Task: estimate the r2SCAN result for In5Te6 in C2/m.
Answer: volume per atom 31.1 Å3/atom